First-principles data

crystal & system & theory & minimum O–Mg bond length [angstrom] & maximum O–Mg bond length [angstrom] & O–Al bond length to the adsorbate [angstrom] \\
\hline
clean MgO(100) & surface O atom (bonded to 4 Mg, and to Al of the adsorbate; 0.4 Å above the adsorbate-free surface's top heavy atom) beside intact adsorbed AlCl3, adsorption density 0.71 nm⁻² & r2SCAN+rVV10 & 2.23 & 2.26 & 1.78 \\